DFT results

Within r2SCAN meta-GGA, orthorhombic copper germanium selenide (under biaxial strain of +1% in the (010) plane, other dimensions fixed) (remark: without LO-TO splitting) is found to have a top zone-centre optical mode of 264 1/cm. Ba2CaB2Se4S2 (P-1) was studied in HISS, where its calculated energy band gap equals 3.11 eV. Within LDA (VWN), VNi$_2$Sn (Fm$\bar{3}$m) (at the lattice parameters of NbNi$_2$Sn) is found to have a magnetization M of 0.18 μB per atom. Within r2SCAN meta-GGA, hafnium germanate (I$\bar{4}$m2) (at the lattice parameters of HfSnO$_4$) is found to have an average nearest-neighbor distance of 2.005 Å and a mean Ge-site bond distance (CN = 6) of 2.008 Å.